Calculated properties

We ran LAK on r2SCAN geometries on a Zn atom (bonded to 4 O; 2.01 Å from the defect) at an O vacancy (charge +2; the missing O was bonded to 4 Zn; nearest metals Zn at 2.0 Å, Zn at 2.1 Å, Zn at 2.3 Å, Zn at 2.5 Å and Zn at 3.5 Å) in amorphous ternary oxide containing indium and zinc in a mole ratio of 1 to 2 (remark: such values missed their lab check; a learned potential made the glass; includes a lasting rearrangement of the glass) and found that its QCC C_Q for Zn-67 is 26.3 MHz.